DFT results

formula, symmetry, system, theory, remark, result
lead titanium oxide (PbTiO₃), Pnma, keeping the CaTiO₃ lattice, PBEsol+U, -, theoretical electronic band gap 1.86 eV
intermetallic Ti₂NiAg, Fm-3m, keeping the Sc₂NiAg lattice, HSE06, -, theoretical electronic band gap 0.00 eV
hafnium titanium niobium germanide (HfTiNb₂Ge₂), I4mm, -, PBEsol, without LO-TO splitting, ω_max(Γ) 302 cm^-1
intermetallic TaV₂Pd₉, P-3m1, -, BLYP, doubtful: it includes the strain energy of another functional's geometry, formation energy -0.26 eV/atom
intermetallic Hf₄CoAg, P4/mmm, -, HSE06, -, average volume per atom 19.6 Å^3/atom
zirconium tin selenide (ZrSn₃Se₈), P2/m, -, r²SCAN+D3(BJ), -, crystallographic density Dx 5.696 g/cm3; mean nearest-neighbor separation 2.700 Å; unit-cell parameter a 6.646 Å; unit cell dimension b 3.810 Å; lattice parameter c 12.42 Å; lattice angle β of the conventional cell 90.96 deg
intermetallic TaW₄, R-3m, -, PET-OMAD-S (machine-learned potential), -, average volume per atom 16.0 Å^3/atom
intermetallic MgPt₂In, I4/mmm, -, HSE06, -, average volume per atom 16.5 Å^3/atom